compound & system & functional & result \\
\hline
TS of the oxidative addition Ru(CO)4(g) + SiH2Cl2(g) → Ru(SiH2Cl)Cl(CO)4(g) & on the singlet surface & ωB97X-D3(BJ) & Si-Cl distance (breaking bond) 2.23 Å; Si-Cl Mayer bond order (breaking bond) 0.74; Ru-Si distance (forming bond) 2.63 Å; Ru-Si Mayer bond order (forming bond) 0.48; Ru-Cl distance (forming bond) 2.46 Å; Ru-Cl Mayer bond order (forming bond) 0.57 \\
prereaction complex for the ligand exchange AlCl3(g) + SiH3N(CH3)2(g) → Al(N(CH3)2)Cl2(g) + SiH3Cl(g) & singlet state & ωB97X-D3(BJ) & Si-Cl distance (bond that the reaction forms) 3.39 Å; Si-Cl Mayer bond order (bond that the reaction forms) 0.05 \\